{"formula": "TiMo2VTe8", "sg": "Pmm2", "xc": "rev-vdW-DF2", "atomic volume [Å³/atom]": 25.4}
{"formula": "In2CoNiSn2", "sg": "No. 160", "xc": "DFT-r2SCAN", "enthalpy of formation [eV/atom]": -0.08}
{"formula": "CoPdNi", "sg": "No. 44", "xc": "EAM (force field)", "atomic volume [Å³/atom]": 12.5}
{"formula": "CoNi6Cu5", "sg": "Immm", "xc": "DFT-r2SCAN", "near-Fermi-level density of states (DOS, window half-width ≈ 0.4 eV) [states/eV per atom]": 0.926, "spin polarization near the Fermi level [%]": -61.49, "largest on-site spin moment [μB]": 2.162}
{"formula": "Ag7Tl", "sg": "Fm-3m", "xc": "N12-SX", "remark": "doubtful: the k-mesh, or the interpolation on it, may be too coarse", "near-Fermi-level density of states (DOS, window half-width ≈ 0.2 eV) [states/eV per atom]": 0.135}
{"formula": "Ca2BiNbO6", "sg": "No. 12", "xc": "DFT-HSE06", "electron effective mass [m_0]": 0.47}
{"formula": "Cr2Se2ClI", "sg": "No. 25", "xc": "rev-vdW-DF2", "net magnetization [μ_B/atom]": 1.00}
{"formula": "AuIn3As2S2", "sg": "P-4m2", "xc": "PET-MAD-S 1.6 (machine-learned potential)", "atomic volume [Å³/atom]": 26.2}
{"formula": "BaAg2AlSe4", "sg": "No. 121", "xc": "MS0", "enthalpy of formation [eV/atom]": -0.94}
{"formula": "InGaAl5P7", "sg": "No. 160", "case": "(0001)-plane biaxial strain: -1%", "xc": "SCAN+rVV10", "theoretical bandgap [eV]": 1.26}
{"formula": "HfTaV2C4", "sg": "No. 12", "xc": "DFT-PBEsol", "enthalpy of formation [eV/atom]": -0.64}
{"formula": "SrPdBi2O6", "sg": "No. 146", "xc": "DFT-HSE06", "theoretical bandgap [eV]": 2.15}
{"formula": "VS3", "sg": "P-1", "xc": "rVV10", "largest on-site spin moment [μB]": 0.921}
{"formula": "C13H12N2O2", "sg": "No. 2", "case": "at 2 GPa", "xc": "DSH", "theoretical minimum direct band gap [eV]": 4.968}
{"formula": "Nb2Cu", "sg": "No. 140", "case": "at the lattice parameters of Nb2Pt", "xc": "DFT-r2SCAN", "avg. NN distance r_NN [Å]": 2.701, "average of the 10 shortest interatomic distances from the Cu site [Å]": 2.720}
{"formula": "Mo12Al3Ir", "sg": "Fm-3", "xc": "SevenNet-0 (machine-learned potential)", "polycrystalline shear modulus in the Voigt-Reuss-Hill approximation [GPa]": 79.56, "VRH Young's modulus [GPa]": 214.4, "stiffness matrix element C11 [GPa]": 381.1, "stiffness matrix element C12 [GPa]": 161.8, "stiffness matrix element C44 [GPa]": 64.03, "Poisson's ratio (Hill)": 0.348}